Computed values

## tetragonal SnAg2MgS4 in P-42m
DFT-LDA results
volume per atom: 22.4 Å³ per atom

## monoclinic Ga5P3As2 in Cm
DFT (PBEsol) results
bulk modulus K: 78 GPa

## Ti2RuZn in P4/mmm
PET-OMat-S (machine-learned potential) results
E_form: -0.46 eV per atom

## BaSrAg2As2 in P-3m1
r2SCAN meta-GGA results
remark: doubtful: the gap is so narrow that the bands may be inverted
directionally averaged hole effective mass (harmonic mean): 0.051 m0

## monoclinic NbTaBaO6 in Cm
DFT (PBEsol) results
bulk modulus K: 91 GPa

## cubic AlCuNiTi in F-43m, (001) biaxial strain, ε∥ = +1%, ε⊥ = 0
MACE-MPA-0 (machine-learned potential) results
strain energy Es: 2.541 meV atom⁻¹
average in-plane stress (σxx + σyy)/2 (tensile > 0): 3.003 GPa

## ZrSc7Sb4 in I-42m
SOGGA results
volume per atom: 22.3 Å³ per atom

## cubic ZnCuCdAu in F-43m
r2SCAN meta-GGA results
volumetric mass density: 11.68 g cm⁻³
mean nearest-neighbor separation: 2.725 angstrom
cell length a: 6.293 angstrom
avg. NN distance at the Cd site (8 neighbors): 2.725 angstrom

## cubic PtFe2 in Fd-3m
optB86b-vdW results
calculated bandgap: 0.00 eV

## tetragonal CdSiN2 in I-42d, pressurized to 5 GPa
r2SCAN meta-GGA results
ΔV/V: -2.446 %

## orthorhombic Mg3PbSeTe3 in Pmm2
r2SCAN meta-GGA results
lowest optical phonon frequency at Γ (imaginary shown as negative): 30.89 cm^-1
average electronic part of the relative permittivity: 5.658
directionally averaged long-wavelength refractive index: 2.379

## orthorhombic Ga5Sb3Se3 in Pmm2
PET-OMAD-S (machine-learned potential) results
remark: without LO-TO splitting
highest phonon wavenumber at q = 0 (without LO–TO splitting): 269 cm^-1

## monoclinic AlInS2 in C2/c
SG4 results
calculated smallest direct gap: 0.645 eV

## rhombohedral CSbO3 in R-3m
HSE06+D3 results
calculated bandgap: 2.66 eV

## hexagonal AlAuHf in P63/mmc, cell parameters taken from NbAuAl
HSE12 results
N(E) within ~0.2 eV of EF: 0.511 states/eV per atom

## Ba2NiCd in R3m
HSE06 hybrid DFT results
E_form: -0.09 eV per atom

## tetragonal Ga3CuP2Te2 in P-4m2
DFT (PBEsol) results
lowest optical phonon frequency at Γ (imaginary shown as negative): 46.61 cm^-1

## trigonal Zn6SSe4Te in P3m1
DFT (PBEsol) results
directionally averaged hole effective mass (harmonic mean): 0.265 m0
GH: 27.79 GPa
modulus of elasticity (Hill average): 72.70 GPa
C11: 102.1 GPa
C12: 47.03 GPa

## tetragonal GaCuCl4 in I-4, -1% (001) biaxial strain
HSE06 hybrid DFT results
calculated smallest direct gap: 3.890 eV

## tetragonal AlGa3In2P6 in P-4m2
GFN1-xTB (tight binding) results
bulk modulus K: 72 GPa

## rhombohedral AlGaSe3 in R3c
DFT-LDA results
volume per atom: 20.3 Å³ per atom

## LaLu2Ga2 in Fmmm
HSE06 hybrid DFT results
volume per atom: 26.6 Å³ per atom

## orthorhombic Al3Os2Mn in Cmmm, cell parameters taken from MnFe2Al3
HSE06 hybrid DFT results
calculated bandgap: 0.00 eV

## rhombohedral TiHfGe2 in R-3m
PET-MAD-S 1.6 (machine-learned potential) results
lowest optical phonon frequency at Γ (imaginary shown as negative): 154.6 cm^-1